First-principles data

compound; case; functional; remark; initial-state In 1s binding-energy shift (relative to its element's mean in the defect-free film) [eV]; initial-state In 1s binding-energy shift (relative to the same atom without the defect) [eV]
InGaZnO4 in the amorphous phase; "In atom (bonded to 5 O; 2.62 Å from the defect) at interstitial H (charge -1; as a hydroxyl; nearest metals Ga at 2.3 Å, Ga at 2.4 Å, Zn at 2.4 Å, In at 2.6 Å and Zn at 2.7 Å)"; r2SCAN; "not checked against measurements; a learned potential made the glass; it may ionize in a larger cell; metals trap two of the electrons, and in HSE06 such forms are almost never as stable as charge +1; includes a lasting rearrangement of the glass; without the cell's charged background, about 0.2 eV higher per unit of positive charge; with the core hole its sign may differ"; 0.15; 0.43